Calculated properties

beta-Si3N4 [P63/m], vanadium (V, which isn't a vacancy) on Si's site, charge -2, spin 3/2, about Cs symmetry, nucleus: V with 4 N at 1.98 to 2.00 Å, part of the defect and with the most spin
functional: DFT-HSE06
remark: transition-metal guests' couplings missed their lab check; the orbital term is left out, and may be large
⁵¹V HFC tensor eigenvalue with the smallest absolute value: -69.0 MHz
second-strongest principal component of the vanadium-51 hyperfine coupling: -82.2 MHz
A(⁵¹V) principal value (largest in magnitude): -128 MHz
core-polarization contribution to the isotropic ⁵¹V hyperfine coupling constant: -203 MHz